Formula  Space group  Case  Method  Result
CdPb₂S₃  I4/mmm  -  LDA  bulk modulus K 64 GPa
Re2S2SeTe  -  sheet, on the lattice of W2S2SeTe  LDA  electronic DOS in a window of about ±0.2 eV centered on the Fermi energy 0.387 states/eV per atom